First-principles data

## clean rutile TiO2 (110) surface, ordered monolayer of the carboxylic acid C7HF5O2 (R-COOH → RCOO* + H*, R = pentafluorophenyl, H* on a surface anion), 1-molecule cell, 2.61 molecules/nm²
BEEF-vdW on rev-vdW-DF2 geometries results
remark: not checked against measurements; sensitive to the slab's thickness
reaction energy per molecule relative to the uncoated surface and gas-phase molecules (negative = favorable): -1.63 eV